[r2SCAN] LaRh₆Ge₃As in P6̄m2: partial DOS of As 4p states at EF per eV and As atom = 0.15
[r2SCAN] Y₂TiCo₂ in Immm: mean atomic volume = 19.3 Å3/atom
[r2SCAN] La₂Ir₄SnSb₃ in P4̄m2: reflectivity at 450 nm = 41 %, reflectivity at 550 nm = 43 %, reflectivity at 633 nm = 43 %, reflectivity at 650 nm = 44 %
[r2SCAN] TiRhIrCu in Pmmm: interband contribution to ε2 at 0.5 eV = 43, interband contribution to ε2 at 0.75 eV = 32, interband contribution to ε2 at 1 eV = 27, interband contribution to ε2 at 1.25 eV = 33, interband contribution to ε2 at 1.5 eV = 36, interband contribution to ε2 at 2 eV = 47